Simulation summary

## Ca-doped wurtzite GaN with 18.8% cation substitution and compensating N vacancies on 6.25% of N sites, stress-free, one quasi-random Ga39Ca9N45 cell
LDA results
remark: not checked against measurements
a-axis lattice constant: 3.250 Å
unit-cell dimension along the c axis: 5.231 Å

## SrHfO3 (perovskite, 8 f.u.) with In-for-Hf substitution (×2) and O vacancy (×1), lowest arrangement found, stress-free, space group Pm, pseudocubic axes a ≤ b ≤ c
PBEsol results
remark: not checked against measurements
a-axis lattice constant: 4.075 Å
length of lattice vector b: 4.079 Å
length of lattice vector c: 4.087 Å
V/f.u.: 67.93 Å³
average cation–anion–cation bond angle between linked octahedra: 155.4 °
maximum deviation of the cell angles from 90°: 0.5 °

## 8-formula-unit BaTiO3 perovskite supercell with 2 Na substituted for Ba and 2 Nb for Ti, one quasi-random cell, stress-free, space group Cm, pseudocubic axes a ≤ b ≤ c
r2SCAN+rVV10 results
remark: not checked against measurements
a-axis lattice constant: 3.972 Å
length of lattice vector b: 3.972 Å
length of lattice vector c: 4.041 Å
V/f.u.: 63.76 Å³
average cation–anion–cation bond angle between linked octahedra: 172.7 °
maximum deviation of the cell angles from 90°: 0.2 °

## rock salt ZnO with Li on 25% of the cation sites and Y on 25% of the cation sites, stress-free, one quasi-random Zn24Li12Y12O48 cell
PBEsol results
remark: not checked against measurements
a-axis lattice constant: 4.421 Å

## Hf-doped layered hexagonal AlN with charge-compensating cation vacancies (Hf on 6.25%, vacancies on 2.08% of cation sites), layers held flat, clamped to the wurtzite phase's (0001) plane at +2% biaxial strain, one quasi-random Al44Hf3N48 cell
r2SCAN+rVV10 results
remark: not checked against measurements
a-axis lattice constant: 3.201 Å
unit-cell dimension along the c axis: 4.372 Å

## Be/Si co-doped zinc-blende AlN (8.33% Be and 8.33% Si, as fractions of cation sites), stress-free, one quasi-random Al40Be4Si4N48 cell
r2SCAN results
remark: not checked against measurements
a-axis lattice constant: 4.324 Å

## zinc blende Zn0.67Mg0.33O with Zr on 4.17% of the cation sites and compensating vacancies on 4.17% of the cation sites, stress-free, one quasi-random Zn28Mg16Zr2O48 cell
PBEsol results
remark: not checked against measurements
a-axis lattice constant: 4.554 Å

## layered hexagonal (held flat) Zn0.67Mg0.33O with uncompensated vacancies on 4.17% of the O sites, stress-free, one quasi-random Zn32Mg16O46 cell
PBEsol results
remark: not checked against measurements
a-axis lattice constant: 3.421 Å
unit-cell dimension along the c axis: 4.368 Å

## Si-doped layered hexagonal AlN with charge-compensating cation vacancies (Si on 6.25%, vacancies on 2.08% of cation sites), layers held flat, clamped to the wurtzite phase's (0001) plane at -2% biaxial strain, one quasi-random Al44Si3N48 cell
r2SCAN results
remark: not checked against measurements
a-axis lattice constant: 3.036 Å
unit-cell dimension along the c axis: 4.608 Å

## magnesium and germanium co-doped AlN, rocksalt phase, at 8.33% and 8.33% of the cation sites, respectively, stress-free, one quasi-random Al40Mg4Ge4N48 cell
PBEsol results
remark: not checked against measurements
a-axis lattice constant: 4.077 Å

## Li/Ta co-doped zinc-blende AlN (4.17% Li and 4.17% Ta, as fractions of cation sites), stress-free, one quasi-random Al44Li2Ta2N48 cell
r2SCAN+rVV10 results
remark: not checked against measurements
a-axis lattice constant: 4.393 Å

## 8-formula-unit BaZrO3 perovskite supercell with 1 Y substituted for Zr and 1 F for O, lowest arrangement found, stress-free, space group Cm, pseudocubic axes a ≤ b ≤ c
PBEsol results
remark: not checked against measurements
a-axis lattice constant: 4.194 Å
length of lattice vector b: 4.199 Å
length of lattice vector c: 4.199 Å
V/f.u.: 73.96 Å³
average cation–anion–cation bond angle between linked octahedra: 168.0 °
maximum deviation of the cell angles from 90°: 0.2 °